[EAM (force field)] Cu3Au5 (I4/mmm, tetragonal) (remark: without LO-TO splitting): top zone-centre optical mode = 196 cm⁻¹
[GGA-PBE] Heusler MnCo2Sb (Fm-3m): magnetic moment = 1.50 Bohr magnetons per atom